First-principles data

Within DFT-HSE06, Cu2HgS2SeSiTe in Cm (uniaxially strained by -0.5% along [100]) is found to have an average volume per atom of 22.4 Å^3/atom.